Simulation summary

## rutile GeO2 in P42/mnm, tetragonal, pair made of F incorporated on the O sublattice and Si incorporated on the Ge sublattice, defect charge +1, point group C2v
r²SCAN results
smallest bond length r(Si–O) at the defect centre: 1.700 Å
average F–Ge bond length over 2 bonds to the defect F: 2.006 Å
total spin moment m_spin: 0 Bohr magnetons

## zinc-blende InP in F-43m, O on P's site next to Si on In's site, charge 0, Cs symmetry
HSE06 at r2SCAN's lattice results
Si–O bond length at the defect (64-site supercell, single k-point): 1.611 Å